Computed values

When the reactant complex of the gas-phase protolysis MoO2I2 + (CH3)2NNH2 → MoO2(CH3N(CH3)NH)I + HI (singlet) is calculated with ωB97X-D3(BJ), the H–I separation for the bond created by the reaction is 2.72 Å and the Mayer bond order of the H–I bond formed in the reaction is 0.06.